Compound, Symmetry, Theory, Largest instantaneous local moment along one axis by DMFT [μB], Paramagnet's largest lasting local moment along one axis by DMFT [μB], Gap of the paramagnet by DMFT [eV]
Ga2VO4, Imma, "PBEsol+DMFT at 600 K, paramagnetic", 2.99, 2.90, 0.41